Computed values

LDA gives Zn substituting for In (site 3 of 3) in In3GaAl2N6 (P3m1) (1 in 9) (remark: doubtful: it includes the strain energy of another functional's geometry) a substitutional energy of 0.48 eV.

PBEsol predicts that the beta-NbNO (010) surface (5.0 Å thin film) has a surface energy γ of 2.88 J/m².

PBE gives nitrogen incorporated on the oxygen sublattice in Ba₂CaOsO₆ (Fm-3m) (8.33% N doping) a unit-cell edge length a of 8.458 Å, a mean distance between the dopant and the closest atom of 1.749 Å and a lattice volume change on a per-atom basis of 0.599 %.

SevenNet-l3i5+D3(BJ) (machine-learned potential) gives BaScO₂I (Cmcm) a mean atomic volume of 24.1 Å³ per atom.

r2SCAN gives Ni₃IrGe₂Si₂ (I4mm) a mean density of states in a window of roughly ±0.2 eV centred on E_F of 0.225 states/eV per atom.

PET-OMat-S+D3(BJ) (machine-learned potential) predicts that GeSn₅N₈ (Pm) has an enthalpy of formation of 0.12 eV per atom.

PET-MAD-S 1.6 (machine-learned potential) predicts that Cd₃HgTe₄ (P-43m) has a bulk modulus of 37 GPa.

MACE-MPA-0 (machine-learned potential) predicts that the Rb₂CO₃ (10-11) surface (P6₃/mcm) (6.1 Å thin film) has a surface energy γ of 0.27 J/m².

PBEsol predicts that VTaO4 (Pmma) has a mean density of states in a window of roughly ±0.4 eV centred on E_F of 0.301 states/eV per atom, a spin polarisation of the electronic states near the Fermi level of 76.47 % and a max. atomic spin moment m_s of 1.639 μB.

PBEsol gives FeSeS (Pmn2₁) a hole eff. mass (directional harmonic avg.) of 0.745 m0, a Hill shear modulus of 117.0 GPa, an isotropic Young's modulus in the Voigt–Reuss–Hill (VRH) scheme of 280.2 GPa, a Poisson's ratio from the Hill-averaged bulk and shear moduli of 0.197 and a polycrystalline P-wave velocity of 6.964 km s⁻¹.

LDA predicts that tin incorporated on the indium sublattice in InGa₃As₄ (Amm2) (substitution level 1/4) (remark: doubtful: it includes the strain energy of another functional's geometry) has a substitutional energy of 0.73 eV.

PET-OMat-S (machine-learned potential) predicts that the neutral selenium vacancy (site 1 of 4) in NbMoSe₄ (P-3m1) (36-atom host supercell, chemical potentials taken from the elemental phases) (remark: doubtful: it includes the strain energy of another functional's geometry) has an E_form of 2.31 eV.

r2SCAN+D4 gives GaAlS3 (R3c) an enthalpy of formation of -1.01 eV per atom.

r2SCAN gives carbon incorporated on the nitrogen sublattice in GaAlN₂ (R-3m) (12.5% C doping) a net magnetic moment of the simulation cell (spin only) of 0.997 μB and a max. atomic spin moment m_s of 0.176 μB.

PBEsol predicts that PtNi₅ (C2/m) has an enthalpy of formation of -0.01 eV per atom.

PBE gives the neutral titanium vacancy (5-fold site) in BaSrTi₂O₆ (P4mm) (30-atom supercell) (remark: doubtful: the moment doesn't fit the electron count, so bands are partly filled on this k-mesh) a net magnetic moment of the simulation cell (spin only) of 3.875 μB and a max. atomic spin moment m_s of 0.541 μB.